We ran HSE06 ΔSCF on r²SCAN geometries on an O atom (neighbours Ga at 1.88 Å (which has 5 O), Zn at 1.91 Å (4 O), Zn at 1.98 Å (5 O), Zn at 2.34 Å (5 O)) in amorphous GaZnO_x (Ga/Zn = 1/1) (defect-free quenched configuration #4) (remark: not checked against measurements; a learned potential made the glass) and found that its core-level O 1s binding-energy shift (relative to its element's mean in the defect-free film) is -0.33 eV. When the reaction Zr* + 4 F* + Sn(acac)2(g) → Zr vacancy + ZrF3(acac)(g) + SnF(acac)(g) at a top Zr atom (originally bonded to 6 F; already out on the surface, 6.4 Å from its lattice site) on fluorinated monoclinic ZrO2(-111), with 18.0 F per nm² (in a rebuilt form of the surface, 1.33 nm² cell) is calculated with ωB97M-V//r²SCAN+rVV10 (remark: r2SCAN+rVV10 missed its lab check on which materials etch; the surface has many rebuilt forms, and lower ones may exist; the surface is metastable, as it has a lower form), the overall reaction energy per atom removed is 2.09 eV. We ran TASK on N on Si's site near the interface of pseudomorphic Si0.75Ge0.25 on Si(001) (7.9 Å deep in Si0.75Ge0.25 from interface 1, site coordinated by 1 Ge and 3 Si) (remark: one site in one model; one charge is only metastable; the same calculation in HSE06 missed its lab check) and found that its transition level above valence band of Si0.75Ge0.25 (+1/0) is -0.17 eV. When the reaction N-H* + N-Zr(C5H5)(NMe2)2* → (N)2Zr(C5H5)(NMe2)* + HNMe2 (later ligand exchange; following N-H* + ZrCp(NMe2)3 → N-Zr(C5H5)(NMe2)2* + HNMe2; the grafted Zr is bonded to one NH of the surface) on β-Si3N4(0001) functionalized with 6.0 NH2 and 6.0 NH per square nanometer (simulation box cross-sectional area: 1.50 nm2) is calculated with r²SCAN+rVV10, the highest occupied level of the slab (before the step, relative to vacuum) is -4.34 eV and the lowest unoccupied level of the slab (before the step, relative to vacuum) is -0.77 eV. We ran r2SCAN meta-GGA on Ti diffusion by exchange with a vacancy in hexagonal Ta2AlC (P63/mmc) (starting from an Ti_Al–V_Al pair, whose minimum-energy arrangement puts Ti on the Ta sublattice) (remark: not checked against measurements; the host rearranges differently round the pair and the lone vacancy) and found that its solute-vacancy binding energy (positive if they attract) is 0.20 eV. We ran r²SCAN-D4//rev-vdW-DF2 on the SbBr3 crystal (crystal of discrete molecules packed in Pnma, primitive cell of 4 f.u.) (remark: the same calculation in rev-vdW-DF2 missed its lab check on differences between like compounds) and found that its static sublimation energy (no vibrations) is 72.0 kJ/mol, its sublimation enthalpy at 298 K is 67.2 kJ/mol and its D4 dispersion part of the static sublimation energy is 36.3 kJ/mol. We ran r2SCAN meta-GGA on Mg on In's site next to P on In's site in zinc-blende InP (F-43m) (charge +1, Cs symmetry, local vibrational mode: the 2nd highest of 12 found about its light atoms) (remark: further local modes may be missing) and found that its harmonic wavenumber is 380 cm-1, its harmonic wavenumber (64-site cell, one k-point) is 382 cm-1 and its harmonic wavenumber (²⁶Mg in place of ²⁴Mg at the defect's Mg) is 379 cm-1. We ran r2SCAN meta-GGA on P63mc GaN containing 1.2×10²¹ cm⁻³ of Sc_Ga substitutional defects (2.78% of Ga sites) (periodic neutral impurities, r2SCAN lattice of the undoped host, spin-orbit coupling neglected) (remark: not checked against measurements) and found that its band velocity relative to the undoped band's (corrected for the array's band folding, conduction band, at the level that one electron per dopant would reach) is 0.99, its spectral weight kept by the unfolded band (conduction band, at the level that one electron per dopant would reach) is 97 %, its share of the band on Sc (conduction band, at the level that one electron per dopant would reach) is 1.1 % and its share of the band on the replaced atom before doping (conduction band, at the level that one electron per dopant would reach) is 1.0 %.